Within r2SCAN+rVV10, a top Al atom (originally bonded to 3 F and 3 O) carrying 3 CH3 (the surface has 3 F fewer) on surface-fluorinated α-Al2O3(0001), 10.2 F nm⁻² (1.37 nm² cell of a rebuilt version of the surface) (remark: a state may be metastable; the surface has many rebuilt forms, and lower ones may exist) is found to have a Δz(Al), outward positive of 0.69 Å.